{"formula": "Al(CH2CHCH2)Cl* → Al(CH2CHCH2)* + Cl* on Al/Ni-terminated NiAl(110)", "xc": "harmonic transition-state theory on RPBE//rev-vdW-DF2", "log10 k_fwd (s⁻¹) at 200 °C": 5.8, "log10 k_fwd (s⁻¹) at 300 °C": 7.1, "log10 k_fwd (s⁻¹) at 400 °C": 8.0, "log₁₀(k_−1/s⁻¹), reverse step, per site with θ = 1 for each reacting adsorbate, T = 300 °C": 11.4}
{"formula": "missing O atom near the interface of a SiO2 film on Si(001)", "case": "site in the amorphous SiO2 film, 0.6 Å off interface 2, CN = 2 (Si)", "xc": "r²SCAN", "remark": "one site in one model; one charge is only metastable; the same calculation in HSE06 missed its lab check", "(+2/+1) charge transition level above the Si VBM [eV]": -0.56, "(+2/0) charge transition level above the Si VBM [eV]": -1.20, "(+1/0) charge transition level above the Si VBM [eV]": -1.84}
{"formula": "IrSi(011) surface reaction cyclo[CH2CH2CH2CH2CH2]* → cyclo[CH2CH2CH2CH2CH]* + H* (silicon termination, unit cell with b < a < c)", "xc": "optB88-vdW//rev-vdW-DF2", "remark": "not checked against measurements", "ΔE of reaction with adsorbates at infinite separation [eV]": -0.34}
{"formula": "a free-standing (100) film of 6 cation layers cut from polar orthorhombic (Pca21) Hf0.5Zr0.5O2", "case": "polar axis c, Hf and Zr in alternate planes, 1×2 cell, bare, doped with 2 Gd for Hf and 1 O vacancy per 51 Å² cell, dopants in the middle layers", "xc": "r²SCAN+rVV10", "remark": "not checked against measurements; the doped film is only metastable", "dopant formation energy with bixbyite Gd2O3 as source and monoclinic HfO2 as sink [eV per Gd]": 0.640}
{"formula": "initially bare NiSi(010) surface (Pnma, shortest axis b) at an adsorbed Cl coverage of 14.2 nm⁻²", "case": "surface area of 1.13 nm² per cell", "xc": "rev-vdW-DF2//r²SCAN+rVV10", "remark": "a rebuilt layer, which a real surface needn't reach; the starting surface has a lower form", "Φ [eV]": 4.79, "change in surface work function compared with the surface before modification [eV]": -0.08}
{"formula": "α-Al2O3", "case": "lithium dopant on an aluminum site, most stable configuration of each charge state", "xc": "HSE06", "remark": "not checked against measurements", "relaxation volume ΔV_rel of the 0 charge state [Å³]": 3.8, "formation energy sensitivity to equibiaxial tensile strain in the (001) plane for the defect with charge 0, ∂E_form/∂ε [meV/%]": -155, "strain derivative of the defect formation energy for uniaxial stress along [100] (tensile strain positive), charge state 0, minimum over defect orientations [meV/%]": -87, "strain derivative of the defect formation energy for uniaxial stress along [100] (tensile strain positive), charge state 0, maximum over defect orientations [meV/%]": -13}
{"formula": "Ba-doped rock-salt MgO (2 Ba replacing Mg in 16 formula units)", "case": "one quasi-random cell, stress-free, space group Fmm2", "xc": "PBEsol", "remark": "not checked against measurements; the rock-salt cell is partly reconstructed", "theoretical bandgap energy [eV]": 3.0}
{"formula": "CH3CCH* → CH2CCH* + H* on Al/Sc-terminated Al3Sc(111)", "xc": "harmonic transition-state theory on rev-vdW-DF2", "remark": "this method missed its lab check on barriers", "log10 k_fwd (s⁻¹) at 200 °C": 3.3, "log10 k_fwd (s⁻¹) at 300 °C": 4.9, "log10 k_fwd (s⁻¹) at 400 °C": 6.0, "log₁₀(k_−1/s⁻¹), reverse step, per site with θ = 1 for each reacting adsorbate, T = 300 °C": 6.9, "log10 of the reaction probability per incident gas molecule at 300 °C": 0.0}
{"formula": "O-precovered Ru(0001) (0.25 ML, hcp sites, 2×2)", "case": "surface Ru atom (bonded to 9 Ru, and to 2 C of the adsorbate; 1.0 Å below the adsorbate-free surface's top heavy atom) beside intact adsorbed 1,3-dimethylimidazol-2-ylidene, at a coverage of 0.99/nm²", "xc": "r²SCAN ΔSCF on r²SCAN+rVV10 geometries", "remark": "its lab check passed, but had no case like this; a bond of the surface opens", "binding energy of the Ru 3d5/2 photoemission line (zero at the Fermi level, calibrated using one measured line) [eV]": 279.91, "ruthenium 3d5/2 core-electron binding energy shift (ΔCEBE) from the same level in the substrate [eV]": -0.09, "Ru 3d5/2 initial-state shift vs. the substrate line [eV]": -0.16, "Ru 3d5/2 XPS shift due to final-state effects, measured from the substrate's own peak [eV]": 0.07}
{"formula": "α-cristobalite SiO2(101) with 4.9 single Si-OH groups per nm²", "case": "reaction O-MoCl4* + HCOOH → O-MoCl3(O2CH)* + HCl (co-reactant's ligand exchange; following O-H* + MoCl5 → O-MoCl4* + HCl; the grafted Mo is bonded to one O of the surface), A = 1.63 nm² per surface cell", "xc": "r²SCAN+rVV10", "transition-state Bader charge of the reacting Mo atom [e]": 2.34, "transition-state Bader charge of the reacting Cl atom [e]": -0.27, "transition-state Bader charge of the reacting H atom [e]": 0.38}
{"formula": "bond scission of adsorbed SiH2F2 that gives SiH2F* and F* on iridium (211)", "xc": "RPBE//rev-vdW-DF2", "remark": "it probably has a faster way to split", "apparent activation barrier, referenced to the gas-phase reactant [eV]": 0.95}
{"formula": "gas-phase ion-pair formation e⁻ + GeMe3(vinyl) → GeMe3⁺ + C2H3⁻ + e⁻", "xc": "B2GP-PLYP-D3(BJ)//ωB97X-D3(BJ)", "remark": "not checked against measurements", "thermodynamic energy threshold E_thr at 0 K [eV]": 9.45}